Computed values

| compound | system | functional | equilibrium length of the newly formed Ge-F bond in the optimized product structure [angstrom] |
|---|---|---|---|
| Ge(110):H with one H per top Ge | etch step (*Ge)(*GeH)2GeF + F(g) → (*GeH)2GeF2 + *Ge• (F• breaking the Ge-Ge back bond), simulation cell with a 1.36 nm² cross-section parallel to the surface | r2SCAN+rVV10 | 1.75 |